Calculated properties

With DFT (LDA), we obtain for tetragonal Ni1 Pd1 Sn1 in P4/nmm (remark: doubtful: it includes the strain energy of another functional's geometry) a formation enthalpy of -0.35 eV/atom.
Calculations on cubic Co1 Ir1 Sn1 V1 in F-43m with DFT-PBEsol yield a formation enthalpy of -0.13 eV/atom.